| Crystal | Space group | Method | Result |
|---|---|---|---|
| CaTeF6 | C2/m | r2SCAN | conduction-band density-of-states effective mass 2.7 m_e; N_C (300 K) 1.1e+20 cm⁻³; energy separation between the two lowest conduction bands 0.29 eV; effective mass of holes 2.1 m_e; m_dh* 4.0 m_e; effective density of states at the valence band edge at 300 K 2e+20 cm⁻³ |
| BaTaF7 | P21/m | r2SCAN | conduction-band density-of-states effective mass 14 m_e; N_C (300 K) 1.3e+21 cm⁻³; energy separation between the two lowest conduction bands 0.00 eV; effective mass of holes 9.2 m_e; m_dh* 8.7 m_e; effective density of states at the valence band edge at 300 K 6.4e+20 cm⁻³ |
| Rb2TlUCl8 | No. 10 | r²SCAN+U | conduction-band density-of-states effective mass 13 m_e; N_C (300 K) 1.1e+21 cm⁻³; energy separation to the next conduction band of the same spin 0.00 eV; energy offset to the CBM of the other spin channel 0.46 eV; effective mass of holes 2.1 m_e; m_dh* 4.2 m_e |
| Tl2BaPaCl8 | No. 47 | r²SCAN+rVV10 | conduction-band density-of-states effective mass 14 m_e; N_C (300 K) 1.4e+21 cm⁻³; energy separation to the next conduction band of the same spin 0.06 eV; effective mass of holes 48 m_e; m_dh* 16 m_e; effective density of states at the valence band edge at 300 K 1.6e+21 cm⁻³ |
| Dy4N2Te3 | No. 14 | r²SCAN+rVV10 | conduction-band density-of-states effective mass 2.3 m_e; N_C (300 K) 8.9e+19 cm⁻³; energy separation between the two lowest conduction bands 0.00 eV; effective mass of holes 0.48 m_e; m_dh* 0.90 m_e; effective density of states at the valence band edge at 300 K 2.2e+19 cm⁻³ |
| Rb2CeS2Cl2 | No. 139 | r²SCAN+rVV10 | conduction-band density-of-states effective mass 41 m_e; N_C (300 K) 6.7e+21 cm⁻³; energy separation between the two lowest conduction bands 0.05 eV; effective mass of holes 0.71 m_e; m_dh* 1.8 m_e; effective density of states at the valence band edge at 300 K 6e+19 cm⁻³ |
| K2BaHgSb2 | No. 26 | r²SCAN+rVV10 | conduction-band density-of-states effective mass 0.089 m_e; N_C (300 K) 6.6e+17 cm⁻³; energy separation between the two lowest conduction bands 0.65 eV; effective mass of holes 0.56 m_e; m_dh* 1.2 m_e; effective density of states at the valence band edge at 300 K 3.1e+19 cm⁻³ |
| Cs3Rb4KCl8 | No. 166 | r²SCAN+rVV10 | conduction-band density-of-states effective mass 0.43 m_e; N_C (300 K) 7.1e+18 cm⁻³; energy separation between the two lowest conduction bands 0.55 eV; effective mass of holes 5.3 m_e; m_dh* 13 m_e; effective density of states at the valence band edge at 300 K 1.2e+21 cm⁻³ |
| Mn2Ti2O5Br2 | No. 139 | r²SCAN+U+rVV10 | conduction-band density-of-states effective mass 2.1 m_e; N_C (300 K) 7.8e+19 cm⁻³; energy separation to the next conduction band of the same spin 0.02 eV; effective mass of holes 2.6 m_e; m_dh* 6.8 m_e; effective density of states at the valence band edge at 300 K 4.5e+20 cm⁻³ |
| C10H16O4 | No. 2 | r²SCAN+rVV10 | conduction-band density-of-states effective mass 3.1 m_e; N_C (300 K) 1.4e+20 cm⁻³; energy separation between the two lowest conduction bands 0.17 eV; effective mass of holes 6.7 m_e; m_dh* 8.6 m_e; effective density of states at the valence band edge at 300 K 6.4e+20 cm⁻³ |
| Cu3Co3Te2O16 | No. 1 | r²SCAN+U | conduction-band density-of-states effective mass 7.5 m_e; N_C (300 K) 5.1e+20 cm⁻³; energy separation to the next conduction band of the same spin 0.01 eV; energy offset to the CBM of the other spin channel 0.03 eV; effective mass of holes 6.7 m_e; m_dh* 5.4 m_e |
| Ruddlesden-Popper Ba2ZrS4 | - | r²SCAN+rVV10 | conduction-band density-of-states effective mass 0.95 m_e; N_C (300 K) 2.3e+19 cm⁻³; energy separation between the two lowest conduction bands 0.92 eV; effective mass of holes 1.0 m_e; m_dh* 2.2 m_e; effective density of states at the valence band edge at 300 K 7.9e+19 cm⁻³ |